Crystal  Space group  System  Theory  Result
Ti₈ON₃  C2/m, monoclinic  -  anisotropic Eliashberg theory in r²SCAN  Tc (anisotropic Eliashberg, r2SCAN, any SOC correction included) 9.2 K
LuAl₃C₃  P6₃/mmc, hexagonal  -  r2SCAN  D_calc 5.73 g/cm³; formation energy ΔEcp relative to the most competing phases -85 meV per atom; energy of cohesion 5.89 eV/atom
sulvanite Cu₃NbTe₄  -  temperature: 300  PBEsol  largest principal value of the PBEsol BTE lattice thermal conductivity tensor at 300 K 5.53 W/m-K; average lattice thermal conductivity of the isotopically pure crystal at 300 K (BTE, PBEsol) 5.63 W/m-K; τ_4ph⁻¹/τ_tot⁻¹ of heat-carrying modes (300 K, BTE, PBEsol) 10.4 %; phonon mean free path at 50% cumulative lattice thermal conductivity at 300 K (BTE, PBEsol) 78.3 nm; lattice thermal conductivity along the a axis at 300 K from the Boltzmann transport equation with the PBEsol functional 5.53 W/m-K; lattice thermal conductivity along the b axis at 300 K from the Boltzmann transport equation with PBEsol 5.53 W/m-K
HfTaN  P3m1, trigonal  spin-orbit: if heavy  Eliashberg theory (on r²SCAN's linear response, with PBEsol's spin-orbit correction)  r2SCAN-based isotropic Migdal–Eliashberg critical temperature corrected for spin-orbit interaction where applicable 0.0 K; Tc (anisotropic Eliashberg, r2SCAN, any SOC correction included) 0.0 K; EPC constant λ 0.22; logarithmic average phonon frequency ω_log 23.5 meV; linear specific heat coefficient γel (r2SCAN, incl. any SOC correction) 1.61 mJ/(mol K²); λ × mean-squared phonon energy from r2SCAN (SOC correction included, if any) 300 meV²